First-principles data

When an In atom (bonded to 4 O; 3.84 Å from the defect) at an O vacancy (charge 0; the missing O was bonded to 3 In; nearest metals In at 1.7 Å, In at 2.0 Å, In at 2.6 Å, In at 3.8 Å and In at 3.8 Å) in non-crystalline In2O3 is calculated with DFT-r2SCAN (remark: such values missed their lab check, which had only other elements; a learned potential made the glass; it may ionize in a larger cell), the C_Q(¹¹⁵In) is -183 MHz and the quadrupole asymmetry parameter η is 0.18.
We ran LAK on r2SCAN geometries on an In atom (bonded to 5 O at 2.02 to 2.28 Å) in amorphous 10:1:1 indium-gallium-zinc oxide (defect-free, melt-quenched sample 3) (remark: such values missed their lab check, which had only other elements; a learned potential made the glass) and found that its C_Q(¹¹⁵In) is -354 MHz.
When an In atom (neighbours O at 2.00, 2.11, 2.13, 2.22 and 2.46 Å; nearest metal Ga at 2.89 Å; 2.68 Å from the defect) at an O vacancy (charge +2; the missing O was bonded to 2 In and 1 Zn; nearest metals Zn at 2.2 Å, In at 2.3 Å, In at 2.7 Å, Zn at 3.2 Å and In at 3.3 Å) in amorphous 5:1:3 indium-gallium-zinc oxide is calculated with LAK on r2SCAN geometries (remark: such values missed their lab check, which had only other elements; a learned potential made the glass), the C_Q(¹¹⁵In) is -367 MHz and the quadrupole asymmetry parameter η is 0.45.
We ran LAK on r2SCAN geometries on an In atom (bonded to 4 O at 2.05 to 2.15 Å) in amorphous 2:1:1 indium-gallium-zinc oxide (defect-free, melt-quenched sample 5) (remark: such values missed their lab check, which had only other elements; a learned potential made the glass) and found that its C_Q(¹¹⁵In) is 365 MHz.
We ran HSE06 on r2SCAN geometries on an In atom (bonded to 6 O at 2.04 to 2.38 Å) in amorphous 1:1:2 indium-gallium-zinc oxide (defect-free, melt-quenched sample 1) (remark: such values missed their lab check, which had only other elements; a learned potential made the glass; the sign means little, as η is near 1) and found that its C_Q(¹¹⁵In) is -239 MHz.
We ran DFT-r2SCAN on an In atom (bonded to 6 O at 2.16 to 2.25 Å) in amorphous In-Ga-Zn oxide (In:Ga:Zn = 4:2:3) (defect-free, quenched sample 5) (remark: such values missed their lab check, which had only other elements; a learned potential made the glass) and found that its C_Q(¹¹⁵In) is -90 MHz and its quadrupole asymmetry parameter η is 0.89.
We ran LAK on r2SCAN geometries on an In atom (with a share of the trapped electrons; neighbours O at 2.17, 2.19, 2.26, 2.30 and 2.31 Å; nearest metal In at 2.97 Å; 3.21 Å from the defect) at interstitial H (charge -1; as a hydroxyl; nearest metals Ga at 2.5 Å, Ga at 2.5 Å, Ga at 2.8 Å, Ga at 2.9 Å and In at 3.0 Å) in non-crystalline InGaZnO4 (remark: such values missed their lab check, which had only other elements; a learned potential made the glass; metals trap two of the electrons, and in HSE06 such forms are almost never as stable as charge +1; includes a lasting rearrangement of the glass) and found that its C_Q(¹¹⁵In) is 126 MHz and its quadrupole asymmetry parameter η is 0.24.
When an In atom (bonded to 5 O at 2.06 to 2.24 Å) in amorphous 4:1:1 indium-gallium-zinc oxide (defect-free, melt-quenched sample 1) is calculated with LAK on r2SCAN geometries (remark: such values missed their lab check, which had only other elements; a learned potential made the glass), the C_Q(¹¹⁵In) is 277 MHz.
We ran HSE06 on r2SCAN geometries on an In atom (bonded to 5 O; 3.27 Å from the defect) at interstitial H (charge -1; as a hydroxyl; nearest metals Zn at 2.5 Å, In at 2.7 Å, Zn at 2.7 Å, In at 3.0 Å and Ga at 3.1 Å) in amorphous In-Ga-Zn oxide (In:Ga:Zn = 2:2:1) (remark: such values missed their lab check, which had only other elements; a learned potential made the glass; metals trap two of the electrons, and in HSE06 such forms are almost never as stable as charge +1) and found that its C_Q(¹¹⁵In) is 135 MHz.
We ran DFT-r2SCAN on an In atom (bonded to 5 O and 1 H; to 5 O without the defect; 1.90 Å from the defect) at an O vacancy holding two H (charge 0; as two H on metals; the missing O was bonded to 1 In, 1 Ga and 2 Zn; nearest metals Zn at 1.9 Å, Ga at 1.9 Å, Zn at 2.2 Å, In at 2.8 Å and Ga at 3.4 Å) in amorphous In-Ga-Zn oxide (In:Ga:Zn = 3:1:2) (remark: such values missed their lab check, which had only other elements; a learned potential made the glass; the sign means little, as η is near 1) and found that its C_Q(¹¹⁵In) is 179 MHz and its quadrupole asymmetry parameter η is 0.97.
We ran r2SCAN with semicore states on an In atom (bonded to 6 O at 2.10 to 2.31 Å) in amorphous 5:1:6 indium-gallium-zinc oxide (defect-free, melt-quenched sample 4) (remark: such values missed their lab check, which had only other elements; a learned potential made the glass) and found that its C_Q(¹¹⁵In) is 149 MHz.
We ran r2SCAN with semicore states on an In atom (bonded to 5 O at 2.04 to 2.26 Å) in amorphous oxide of In and Zn in the atomic ratio 1:1 (defect-free, melt-quenched sample 4) (remark: such values missed their lab check, which had only other elements; a learned potential made the glass) and found that its C_Q(¹¹⁵In) is 113 MHz.